## Rb2BiSbO4 (C2), +3% uniaxial deformation along [100], cell otherwise fixed
DFT (PBEsol) results
energy relative to the unstrained structure: 2.623 meV per atom
axial stress under uniaxial loading (tensile positive): 1.292 GPa

## BaMg2O3 (Immm), +1.6% biaxial strain in (100), no Poisson relaxation
PET-OMat-S (machine-learned potential) results
energy relative to the unstrained structure: 5.063 meV per atom
avg. in-plane stress (+ = tension): 3.559 GPa

## zinc-blende gallium nitride (F-43m), -3% biaxial strain in (110), no Poisson relaxation
r2SCAN meta-GGA results
energy relative to the unstrained structure: 33.66 meV per atom
avg. in-plane stress (+ = tension): -16.24 GPa

## SnGeSi6 (P-42m), biaxially strained by -2.4% in the (001) plane
GFN1-xTB (tight binding) results
energy relative to the unstrained structure: 10.49 meV per atom
avg. in-plane stress (+ = tension): -3.084 GPa

## chalcopyrite lithium indium telluride (I-42d), biaxially strained by +2.4% in the (110) plane
PBEsol+D3(BJ) results
energy relative to the unstrained structure: 4.931 meV per atom
avg. in-plane stress (+ = tension): 1.162 GPa

## titanium dioxide (Pna21), +2% uniaxial deformation along [010], cell otherwise fixed
DFT (PBEsol) results
energy relative to the unstrained structure: 3.328 meV per atom
axial stress under uniaxial loading (tensile positive): 2.208 GPa

## Zn3Cd2In2S8 (F222), biaxially strained by -1.2% in the (001) plane
r²SCAN+SOC results
energy relative to the unstrained structure: 1.462 meV per atom
avg. in-plane stress (+ = tension): -0.855 GPa

## PtPd3Mn4 (I4/mmm), -3.6% [100] uniaxial strain
HSE06 hybrid DFT results
remark: doubtful
energy relative to the unstrained structure: 8.548 meV per atom

## PtPd2 (P-3m1), biaxially strained by +3% in the (0001) plane
EAM (force field) results
energy relative to the unstrained structure: 25.01 meV per atom
avg. in-plane stress (+ = tension): 8.182 GPa

## ZnPd2Cu (Fm-3m), biaxially strained by +1.6% in the (110) plane
CHGNet 0.3.0 (machine-learned potential) results
energy relative to the unstrained structure: 3.015 meV per atom
avg. in-plane stress (+ = tension): 2.095 GPa

## famatinite Cu3SbS4 (I-42m), +1% [100] uniaxial strain
HSE06 hybrid DFT results
energy relative to the unstrained structure: 0.313 meV per atom
axial stress under uniaxial loading (tensile positive): 0.509 GPa

## tetragonal silver indium selenide, -3% [110] uniaxial strain
r²SCAN+D4 results
energy relative to the unstrained structure: 3.063 meV per atom
axial stress under uniaxial loading (tensile positive): -1.157 GPa

## SnSi5 (P3m1), biaxially strained by +1.5% in the (0001) plane
mBEEF results
energy relative to the unstrained structure: 6.672 meV per atom
avg. in-plane stress (+ = tension): 2.892 GPa

## GaTaO4 (Cmmm), +3% uniaxial strain along [010]
SevenNet-l3i5 (machine-learned potential) results
energy relative to the unstrained structure: 5.133 meV per atom
axial stress under uniaxial loading (tensile positive): 4.635 GPa

## HgBe3S2Se2 (Pmm2), -1.6% biaxial strain in the (001) plane
MACE-MPA-0 (machine-learned potential) results
energy relative to the unstrained structure: 3.101 meV per atom
avg. in-plane stress (+ = tension): -1.684 GPa

## HfZr2S2Se4 (P3m1), +0.75% biaxial strain in the (0001) plane
rVV10 results
energy relative to the unstrained structure: 1.170 meV per atom
avg. in-plane stress (+ = tension): 0.991 GPa